Simulation summary

| compound | symmetry | case | functional | result |
|---|---|---|---|---|
| MnCo2PtNi4 | P4/mmm | - | LDA | D(E) averaged from about 0.2 eV below to about 0.2 eV above EF 1.615 states/eV per atom; spin polarization near the Fermi level -15.63 %; GH 114.5 GPa; polycrystalline Young's modulus (Hill) 294.9 GPa; elastic tensor component C11 326.2 GPa; elastic tensor component C12 198.1 GPa |
| Nb4Al | Fmmm | -1.5% uniaxial strain along [001] | SCAN+rVV10 | D(E) averaged from about 0.2 eV below to about 0.2 eV above EF 0.938 states/eV per atom |